Calculated properties

MgY3Ir2RhZn2 [Amm2], (010) surface, 6.2 Å film by r2SCAN => electronic DOS in a window of about ±0.2 eV centered on the Fermi energy 0.586 states/eV per atom
Cu₃Al₄(112̄0) surface [R3m, rhombohedral], 5.5 Å film by LDA (remark: doubtful: the cells may differ in a second way, such as a distortion that only some of them made, so their differences needn't come from the stated change) => electronic DOS in a window of about ±0.2 eV centered on the Fermi energy 0.443 states/eV per atom
Hf₂Au₃Cu, (110) slab, about 7 Å thick, with Pd for the outermost Au by WC => electronic DOS in a window of about ±0.2 eV centered on the Fermi energy 0.584 states/eV per atom
YScAgZn(110) surface [F4̄3m, cubic], 7.3 Å film by PBEsol => electronic DOS in a window of about ±0.2 eV centered on the Fermi energy 1.137 states/eV per atom
Y₂CuGa(110) surface [P4/mmm, tetragonal], 7.3 Å film by r2SCAN => electronic DOS in a window of about ±0.2 eV centered on the Fermi energy 0.677 states/eV per atom
FeCo₃Ga₂(101) surface [P4/mmm, tetragonal], 5.4 Å film by HISS => electronic DOS in a window of about ±0.2 eV centered on the Fermi energy 0.245 states/eV per atom, spin polarisation in the vicinity of the Fermi level 22.96 %, largest atomic spin magnetic moment 3.317 μ_B
Hf2TiNi [P4/mmm], (110) surface, 4.4 Å film by LDA => electronic DOS in a window of about ±0.2 eV centered on the Fermi energy 1.122 states/eV per atom
Pd4Cu5 [I4/mmm], (110) surface, 11.3 Å film by HISS => electronic DOS in a window of about ±0.2 eV centered on the Fermi energy 0.252 states/eV per atom
Sc4IrCo2 [R-3m] by PBEsol => electronic DOS in a window of about ±0.2 eV centered on the Fermi energy 0.626 states/eV per atom, Hill shear modulus 44.05 GPa, Hill Young's modulus E_H 116.7 GPa, stiffness matrix element C11 171.6 GPa, stiffness matrix element C12 81.11 GPa, stiffness matrix element C13 86.33 GPa
Ag₃Cu₇(110) surface [P4mm, tetragonal], 5.8 Å film by LDA (remark: doubtful) => electronic DOS in a window of about ±0.2 eV centered on the Fermi energy 0.284 states/eV per atom
bcc V(112̄0) surface, 10.7 Å film by HISS => electronic DOS in a window of about ±0.2 eV centered on the Fermi energy 1.034 states/eV per atom
LaPd₈In₂(010) surface [P1̄, triclinic], 18.5 Å film by HSE06 => electronic DOS in a window of about ±0.2 eV centered on the Fermi energy 0.313 states/eV per atom
VAu [P21/m], (100) surface, 10.9 Å film by LDA => electronic DOS in a window of about ±0.2 eV centered on the Fermi energy 0.836 states/eV per atom
V₇Co₆(101̄1) surface [R3̄m, rhombohedral], 4.0 Å film by LDA => electronic DOS in a window of about ±0.2 eV centered on the Fermi energy 1.755 states/eV per atom
SrRuZnP(100) surface [P4/nmm, tetragonal], 11.8 Å film by PBEsol => electronic DOS in a window of about ±0.2 eV centered on the Fermi energy 0.502 states/eV per atom
Mn₅Ge, (100) slab, about 7 Å thick by LDA (remark: doubtful) => electronic DOS in a window of about ±0.2 eV centered on the Fermi energy 1.056 states/eV per atom, spin polarisation in the vicinity of the Fermi level 12.97 %, largest atomic spin magnetic moment 3.751 μ_B
ZnInGa, (001) slab, about 12 Å thick (on the ordered crystal's own axes), with Pb for the outermost Ga by HSE06 => electronic DOS in a window of about ±0.2 eV centered on the Fermi energy 0.325 states/eV per atom
La₂Ir(101̄0) surface [P3̄m1, trigonal], 7.3 Å film by MGGAC => electronic DOS in a window of about ±0.2 eV centered on the Fermi energy 1.240 states/eV per atom
CaLaSi₂(001) surface [Cmcm, orthorhombic], 13.1 Å film by BLYP => electronic DOS in a window of about ±0.2 eV centered on the Fermi energy 0.481 states/eV per atom
Hf₂MoRu [P4/mmm, tetragonal] by HSE06 => electronic DOS in a window of about ±0.2 eV centered on the Fermi energy 0.704 states/eV per atom, average Fermi velocity 5.950 10⁵ m/s
Ta₂SnSe₄ [Imm2, orthorhombic] by TM => electronic DOS in a window of about ±0.2 eV centered on the Fermi energy 0.373 states/eV per atom
Si₂Te₃ [P3̄1m, trigonal], ultrathin sheet, 1 layer by rVV10 => electronic DOS in a window of about ±0.2 eV centered on the Fermi energy 0.469 states/eV per atom
NbFeGe(010) surface [Pnma, orthorhombic], 9.5 Å film by HSE12s => electronic DOS in a window of about ±0.2 eV centered on the Fermi energy 0.331 states/eV per atom, spin polarisation in the vicinity of the Fermi level -4.58 %, largest atomic spin magnetic moment 3.463 μ_B
Pt₄Sn(001) surface [Imma, orthorhombic], 7.3 Å film by r2SCAN+SOC => electronic DOS in a window of about ±0.2 eV centered on the Fermi energy 0.939 states/eV per atom